| Compound | Symmetry | Functional | rms vibrational amplitude of silver along a single axis at T = 298 K [Å] | rms vibrational amplitude of indium along a single axis at T = 298 K [Å] | rms vibrational amplitude of tungsten along a single axis at T = 298 K [Å] | rms vibrational amplitude of oxygen along a single axis at T = 298 K [Å] |
|---|---|---|---|---|---|---|
| AgInW2O8 | C2/c | DFT (r2SCAN) | 0.102 | 0.078 | 0.072 | 0.092 |